Computed values

| crystal | space group | case | experimental value | functional | result |
|---|---|---|---|---|---|
| SrZrNi2Sb2 | #160 | - | - | MACE-MPA-0 (machine-learned potential) | lowest zone-center optical phonon frequency (negative if imaginary) 75.95 1/cm |
| SnGeSe2 | - | two-dimensional (2D) nanosheet, uniaxially strained by +2% along a shortest lattice vector | - | MACE-MPA-0 (machine-learned potential) | lowest zone-center optical phonon frequency (negative if imaginary) 54.15 1/cm |
| Ga4AlAs5 | #8 | - | - | GFN1-xTB (tight binding) | lowest zone-center optical phonon frequency (negative if imaginary) 55.56 1/cm |
| GdYBi2 | #166 | - | - | PET-OMat-S (machine-learned potential) | lowest zone-center optical phonon frequency (negative if imaginary) 81.90 1/cm |
| KSbSe2 | #13 | -1.5% (100) biaxial strain | - | PBE | lowest zone-center optical phonon frequency (negative if imaginary) 25.72 1/cm |
| La2ScLuO6 | #6 | - | - | SevenNet-0 (machine-learned potential) | lowest zone-center optical phonon frequency (negative if imaginary) 60.70 1/cm |
| rutile MgF2 | P42/mnm | -3.6% biaxial strain in the (001) plane, other dimensions held | - | PBE+D3 | lowest zone-center optical phonon frequency (negative if imaginary) -56.75 1/cm |
| boron nitride (BN) | #42 | pressurized to 1 GPa | - | GFN1-xTB (tight binding) | lowest zone-center optical phonon frequency (negative if imaginary) 629.9 1/cm |
| PbWS4 | #88 | - | - | PBEsol | lowest zone-center optical phonon frequency (negative if imaginary) 35.31 1/cm |
| Pb3Se2Te | #164 | -0.75% (0001) biaxial strain | - | MACE-MPA-0 (machine-learned potential) | lowest zone-center optical phonon frequency (negative if imaginary) 38.57 1/cm |
| Os2FeSn | Fm-3m | - | - | LDA | lowest zone-center optical phonon frequency (negative if imaginary) 134.6 1/cm |
| InAlSb2 | #156 | -0.5% (0001) biaxial strain | - | PET-OMAD-S+D3(BJ) (machine-learned potential) | lowest zone-center optical phonon frequency (negative if imaginary) 35.75 1/cm |
| cubic strontium fluoride | #225 | - | electronic permittivity = 2.08 (square of refractive index, labelled sodium D line) | PBE | lowest zone-center optical phonon frequency (negative if imaginary) 198.9 1/cm; average ε∞ 2.216 |
| Al2NP | #156 | - | - | PET-OMAD-S (machine-learned potential) | lowest zone-center optical phonon frequency (negative if imaginary) 144.4 1/cm |
| FePdNi2 | #123 | - | - | EAM (force field) | lowest zone-center optical phonon frequency (negative if imaginary) 151.2 1/cm |
| L12 LaPd3 | - | - | - | rev-vdW-DF2 | lowest zone-center optical phonon frequency (negative if imaginary) 93.16 1/cm |